crystal & symmetry & case & functional & result \\
\hline
RbPN2 & Fd-3m & - & DFT-PBEsol & Poisson's ratio (Hill) 0.230; longitudinal wave velocity of the polycrystalline aggregate 8.491 km s⁻¹; vt (polycrystal) 5.026 km s⁻¹; Debye temperature (elastic) 702.3 K \\
tetragonal scheelite BiVO4 & - & (001) plane strained biaxially by -1% & MACE-MPA-0 (machine-learned potential) & strain energy Es 1.741 meV atom⁻¹; average of the two in-plane principal stresses (tension taken as positive) -2.154 GPa \\